Computed values

DFT-PBEsol gives HfNb$_3$Si$_2$Ge$_2$ [Pm] an E$_{form}$ of -0.57 eV atom⁻¹.
Stillinger-Weber (force field) predicts that Cd2Hg4S3Se3 [Cm] (remark: without LO-TO splitting) has a maximum zone-center phonon frequency (no LO-TO splitting) of 354 cm^-1.
DFT (LDA) gives SrPdMnGe$_2$ (strontium palladium manganese germanide) [I-4m2] a net magnetization of 0.48 μB per atom.
r²SCAN+rVV10 gives Ta2Sn2S7Se [P3m1] (+1.5% shear strain between [11-20] and [1-100]) an avg. NN distance r$_{NN}$ of 2.520 Å, a shortest center-to-vertex distance in the Ta coordination polyhedron of 2.485 Å and a longest Ta–X distance (X = first-shell neighbor) of 2.615 Å.